Simulation summary

Q: What does harmonic transition-state theory on optB88-vdW//rev-vdW-DF2 give for the reaction Cu(iPr-amd)* → Cu* + iPr-amd* on Al-terminated θ-CuAl2(001) (iPr-amd: N,N'-diisopropylacetamidinate) (remark: the same calculation in rev-vdW-DF2 missed its lab check on barriers; the saddle has no imaginary mode on a rigid slab)?
A: The log10 of the forward rate constant in s⁻¹ (200 °C) is 6.4, the log10 of the forward rate constant in s⁻¹ (300 °C) is 7.4, the log10 of the forward rate constant in s⁻¹ (400 °C) is 8.2 and the log10 of the reaction probability per collision from the gas (300 °C) is 0.0.

Task: estimate the HSE06 + one-dimensional multiphonon theory result for an O monovacancy (V_O) in β-Ga2O3 (O site with 3 Ga ligands, mean bond length 1.91 Å, net spin moment 0 μB when the charge is +2 and 1 μB when it is +1, metastable geometry at charge +2) (remark: one charge is never the lowest (negative U); one vibration describes it poorly; from an extrapolated curve; other routes probably dominate; near or past the s-wave limit, so it only shows fast capture; such values missed their lab check badly, and real capture can be far faster).
Answer: direct multiphonon capture cross-section at 300 K (electron capture at charge +2) 4.7e-15 cm², direct multiphonon capture cross-section at 150 K (electron capture at charge +2) 2.2e-17 cm², direct multiphonon capture cross-section at 450 K (electron capture at charge +2) 3e-14 cm², direct multiphonon capture coefficient at 300 K (electron capture at charge +2) 1.1e-07 cm³/s and activation energy of the capture cross-section near 300 K (electron capture at charge +2) 0.14 eV

Q: What does BEEF-vdW on rescaled rev-vdW-DF2 geometries give for Rh(110) with one top-layer Rh atom replaced by O (oxygen relaxes away from the ideal site) (remark: the same calculation in rev-vdW-DF2 missed its lab check on pure metals)?
A: The substitution energy (O taken from gaseous H2O minus H2, Rh returned to solid Rh) is 1.22 eV and the segregation energy (from the like site 5.2 Å deep, negative if this site is favored) is -2.26 eV.

Q: What does r2SCAN+rVV10 give for one Mg atom on suspended single-layer 1T-SnS2 with a closest-spaced pair of V_S, one per face (remark: not checked against measurements; may not be converged; a trap on the path costs more to leave)?
A: The barrier to pass through the sheet from where it lands is 1.41 eV.

Task: estimate the r2SCAN + defect scattering theory result for a S interstitial defect (S_i) in NiSi in Pnma (remark: not checked against measurements; a host atom left its site as it relaxed).
Answer: residual resistivity in the dilute limit (averaged over directions) 36.2 μΩ cm per at.%, residual resistivity in the dilute limit (along a) 31.1 μΩ cm per at.%, residual resistivity in the dilute limit (along b) 33.6 μΩ cm per at.% and residual resistivity in the dilute limit (along c) 44.0 μΩ cm per at.%

Q: What does transition-state theory on r2SCAN+rVV10 (no better than guessing on published processes) give for the initial uptake of tricarbonyl(1,3-cyclohexadiene)ruthenium after the inhibitor 3-hexyne (100 Pa; a full layer wherever it stays) on bare Ru(0001) versus methylated amorphous SiO2 (a model of SiOCH), with 2.8 Si-CH3 and 1.4 OH per nm² (precursor at 10 Pa) (remark: this method missed its lab check on sticking probabilities; first steps on ideal surfaces, not a film's selectivity; one patch of a glass that a learned potential made; the limits are for a further step that takes 1 s or no time; the slab may have a lower form; this approach missed its lab check on selectivity; uptake on Ru(0001) is rough)?
A: The lower limit of log10 of the uptake rate on Ru(0001) over that on SiOCH (150 °C) is -4.9, the lower limit of log10 of the uptake rate on Ru(0001) over that on SiOCH (250 °C) is -4.3, the lower limit of log10 of the uptake rate on Ru(0001) over that on SiOCH (350 °C) is -4.1, the upper limit of log10 of the uptake rate on Ru(0001) over that on SiOCH (150 °C) is -3.9, the upper limit of log10 of the uptake rate on Ru(0001) over that on SiOCH (250 °C) is -2.2 and the upper limit of log10 of the uptake rate on Ru(0001) over that on SiOCH (350 °C) is -2.6.

Q: What does r2SCAN+rVV10 give for a free-standing graphene sheet with a six-atom vacancy (one ring), O substituted at its 6 edge sites and one O2 molecule on top (at the maximum of the minimum-energy path through the sheet)?
A: The harmonic wavenumber of the guest with the sheet held still (highest mode) is 1650 cm-1, the harmonic wavenumber of the guest with the sheet held still (2nd highest mode) is 169 cm-1, the harmonic wavenumber of the guest with the sheet held still (3rd highest mode) is 162 cm-1, the harmonic wavenumber of the guest with the sheet held still (4th highest mode) is 109 cm-1 and the harmonic wavenumber of the guest with the sheet held still (5th highest mode) is 107 cm-1.

Q: What does ωB97M-V//ωB97X-D3(BJ) give for the gas-phase dissociation MoCp2(OMe)2⁺ → MoCp2(OMe) + OCH3⁺ (rearranged) (remark: not checked against measurements)?
A: The dissociation energy at 0 K is 3.45 eV.

Task: estimate the r2SCAN-D4//ωB97X-D3(BJ) result for the gas-phase ion-pair formation e⁻ + LiCp → Li⁺ + Cp⁻ + e⁻ (remark: not checked against measurements).
Answer: thermochemical threshold energy at 0 K 7.17 eV

Task: estimate the GGA-PBEsol result for monoclinic ZrO2 of space group P21/c doped with Al (6.25% of cation sites) and Si (3.12% of cation sites), compensated by vacancies on 1.56% of O sites (fully relaxed, single Zr29Al2SiO63 SQS) (remark: not checked against measurements).
Answer: shortest edge of the pseudocubic cell 5.119 Å, middle edge of the pseudocubic cell 5.128 Å and longest edge of the pseudocubic cell 5.332 Å

Q: What does LAK on r2SCAN geometries give for a Zn atom (neighbours O at 1.84, 1.85 and 1.93 Å; nearest metal In at 2.95 Å; 3.83 Å from the defect) at interstitial H (charge +1; as a hydroxyl; nearest metals In at 2.6 Å, In at 2.6 Å, Zn at 3.7 Å, Zn at 3.7 Å and Zn at 3.8 Å) in low-density amorphous structure of InGaZnO4 at 4.75 grams per cubic centimetre (remark: such values missed their lab check; a learned potential made the glass)?
A: The quadrupole coupling C_Q of ⁶⁷Zn is 56.5 MHz and the field-gradient asymmetry η is 0.33.

Q: What does PBEsol ΔSCF on r2SCAN+rVV10 geometries give for a surface N atom (bonded to 2 H and 2 Si; donating 2 H bonds to N; 1.4 Å below the adsorbate-free surface's top heavy atom) beside the adsorbed product of the step N-MoF5* + NH3 → N-MoF4(NH2)* + HF (earlier: MoF6 binds at N-H and loses F as HF) on β-Si3N4(0001) termination carrying 6.0 NH2 + 6.0 NH per nm² (surface coverage 0.67 nm⁻²) (remark: its lab check passed, but had no case like this; the product may have lower forms)?
A: The core-level N 1s binding energy (from the vacuum level of the adsorbate-free surface, calibrated to one measured line) is 403.10 eV and the core-level N 1s binding-energy shift (relative to the substrate's own line) is 2.55 eV.